1. amorphous ZrF4 (a-ZrF4), reaction Zr(CH3)3* + F* → Zr vacancy + ZrF(CH3)3(g) at a top Zr atom (originally bonded to 6 F), periodic surface cell, 1.39 nm² in area: r²SCAN+rVV10 (remark: not checked against measurements; one site of one small amorphous model) desorption energy of the etch product 2.43 eV
2. clean copper (100) surface, ordered monolayer of the thiol C10H5F17S (R-SH → RS* + ½ H2, R = 1H,1H,2H,2H-perfluorodecyl), 2.25 molecules/nm², 1 per cell: r²SCAN+rVV10 on rev-vdW-DF2 geometries (remark: not checked against measurements; without the metal adatoms that real thiolates bind) reaction energy per molecule (from the uncoated surface and the gas, negative if favourable) -2.57 eV
3. reaction PhEt* → cyclo[C(CHCH3)CHCHCHCHCH]* + H* on Ru(10-11), PhEt: ethylbenzene: RPBE//rev-vdW-DF2 activation barrier from the adsorbed reactant 0.22 eV, energy of the transition state relative to the gas-phase reactant -0.38 eV
4. ordered Hf0.5Zr0.5O2 (Pc, #7), oxygen–zirconium divacancy (V_{O}–V_{Zr}), polar orthorhombic phase, Hf and Zr in alternate (001) planes, charge -3, spin 1/2, on the O site with 1 Hf and 2 Zr at a mean 2.11 Å, about C1 symmetry, nucleus: Zr with 6 O at 2.00 to 2.28 Å, with the most spin: DFT-HSE06 (remark: the isotropic part is numerically unsure by about 3 MHz; the isotropic part lacks core polarization) isotropic ⁹¹Zr hyperfine coupling a -80.8 MHz